Calculated properties

DFT-PBEsol run on (010)-oriented orthorhombic SnCd₂O₄ surface, 9.9 Å thick finished: surface energy = 0.92 J/m²
DFT-r2SCAN run on (110)-oriented tetragonal Al₅FeRu₄ surface (P4/mmm, tetragonal), 6.3 Å thick (remark: doubtful) finished: surface energy = 2.27 J/m²
DFT (LDA) run on CdHgZnS3 (P21), (100) surface, 18.1 Å film (remark: doubtful: it includes the strain energy of another functional's geometry) finished: surface energy = 0.43 J/m²
DFT-HSE06 run on (110)-oriented monoclinic In₂SrI₄ surface (C2/m, monoclinic), 13.3 Å thick finished: surface energy = 0.12 J/m²
DFT-r2SCAN run on (010)-oriented monoclinic Zn₃Se₂Te surface (Cc, monoclinic), 18.4 Å thick finished: surface energy = 0.35 J/m²
SOGGA run on (100)-oriented tetragonal TcCsO₄ surface, 9.0 Å thick (remark: doubtful: it includes the strain energy of another functional's geometry) finished: surface energy = 0.19 J/m²
DFT-r2SCAN run on (010)-oriented monoclinic ordered GaP₀.₅As₀.₅ surface (P2₁/m, monoclinic), 13.7 Å thick finished: surface energy = 0.85 J/m²
r2SCAN+D4 run on (001)-oriented monoclinic ordered Ga₀.₅Al₀.₅P surface (P2₁/m, monoclinic), 19.3 Å thick finished: surface energy = 0.60 J/m²